Calculated properties

Formula, Space group, Case, Functional, Remark, "Near-Fermi-level density of states (DOS, window half-width ≈ 0.2 eV) [states/eV per atom]"
YbCuAs2, P4/nmm, -, DFT-r2SCAN, doubtful, 1.047
Pd2B, Pnnm, "(010) face, 7.6-Å-thick slab", r²SCAN+SOC, doubtful, 0.295
CaFePN, P4/nmm, -, DFT-HSE06, -, 0.157
Ti2Ga3, P4/m, -, DFT (LDA), -, 0.548